Simulation summary

| formula | case | method | remark | result |
|---|---|---|---|---|
| Al(Me-amd)(CH3)2 adsorbed on Ru(0001) | Me-amd: N,N'-dimethylacetamidinate | rev-vdW-DF2 | a bond is so stretched that an adsorbate may be little more than its pieces; some starts fell apart, so it may be short-lived | minimum adsorbate–surface Al–Ru distance 2.50 Å; minimum adsorbate–surface C–Ru distance 2.21 Å; minimum adsorbate–surface H–Ru distance 1.87 Å; minimum adsorbate–surface N–Ru distance 2.12 Å; Al–C bond distance in the adsorbate 1.97 Å; C–H bond distance in the adsorbate 1.18 Å |
| AlH2Cp adsorbed on Al-terminated RuAl(100) | - | rev-vdW-DF2 | - | minimum adsorbate–surface Al–Ru distance 2.52 Å; minimum Al-Al bond length between adsorbate and surface 2.56 Å; minimum adsorbate–surface H–Al distance 1.79 Å; longest C-C bond length in the adsorbate 1.45 Å; Al–C bond distance in the adsorbate 2.05 Å; Al–H bond distance in the adsorbate 1.75 Å |